With strained cells' levels (r²SCAN, without spin-orbit coupling), we obtain for Sb2TeSe2 (#164) (temperature: 600, bands: hse06, carriers: holes, doping: 19) a hole deformation potential Ξh of 5.4 eV.
With strained cells' levels (r²SCAN, without spin-orbit coupling), we obtain for CdTe3 (#9) (temperature: 600, bands: hse06, carriers: holes, doping: 19) a hole deformation potential Ξh of 1.3 eV.